DFT results

Crystal & Symmetry & System & Functional & Remark & Result \\
\hline
Mo$_6$W(1 0 0) slab & C2/m & slab thickness = 9.0 Å & WC & - & work function 4.07 eV \\
SnGe$_2$O$_6$ & C2 & - & PBEsol & - & static dielectric constant 7.1 \\
CuAgS(0 1 0) slab & Cmcm & slab thickness = 13.5 Å & PBE & doubtful: it includes the strain energy of another functional's geometry & surface energy 0.33 J/m² \\
HfCo$_2$Si$_2$(1 0 0) slab & I4/mmm & slab thickness = 5.6 Å & MACE-MPA-0 (machine-learned potential) & - & surface energy 2.42 J/m² \\
Pb2SnSSe2 & P3m1 & (11-20) surface, 8.6 Å film & LAK & - & calculated smallest direct gap 1.485 eV \\
In$_2$SeS(1 0 0) slab & Pmn2$_1$ & slab thickness = 6.1 Å & PET-OMat-S+D3(BJ) (machine-learned potential) & - & surface energy 0.73 J/m² \\
ReTaS$_4$ & Pm & sheet, 3-layer-thick film & r2SCAN+rVV10 & doubtful & ionization potential 5.44 eV \\
CrPAs & C2/m & - & PBEsol & - & lattice constant a 8.427 Å; lattice constant b 3.076 Å; lattice constant c 7.163 Å; density 6.532 g/cm³; mean distance to the nearest neighbour 2.347 Å; β of the conventional cell 120.1 ° \\
AlGa$_2$InO$_6$ & Cm & - & PBE & doubtful: the cell and its end members may not have kept one structure & energy of mixing from Ga3AlO6 and In3AlO6 in the Cm structure -12.67 meV/atom \\
CdZn2SSe2 & Cm & - & MACE-MPA-0 (machine-learned potential) & - & formation energy -0.70 eV per atom \\
CoFe & P2/c & (001) surface, 5.7 Å film & PBEsol & - & mean distance to the nearest neighbour 2.338 Å; distance between the film's outermost nuclei 4.437 Å; shortest distance between two atoms 2.281 Å \\
AuK$_5$As$_2$ & P6$_3$/mmc & - & PET-OMAD-S (machine-learned potential) & - & formation energy -0.42 eV per atom \\